Calculated properties

When KLiBaCaH6 in F-43m, cubic is calculated with r2SCAN+U ΔSCF, scaled to measurement (remark: in a strongly distorted host), the estimated energy of the first Ce³⁺ 4f–5d absorption band is 1.97 eV.
When BaLuHO2 in Imma is calculated with r2SCAN+U ΔSCF, scaled to measurement, the estimated energy of the first Ce³⁺ 4f–5d absorption band is 1.88 eV.
We ran r2SCAN+U ΔSCF, scaled to measurement on the lithium strontium gallium nitride LiSrGaN2 in C2/m, monoclinic (site: Sr1) and found that its estimated energy of the first Ce³⁺ 4f–5d absorption band is 2.63 eV.
We ran r2SCAN+U ΔSCF, scaled to measurement on Li11Sr4Ca4CuP4N16 in P1, triclinic and found that its estimated energy of the first Ce³⁺ 4f–5d absorption band is 1.68 eV.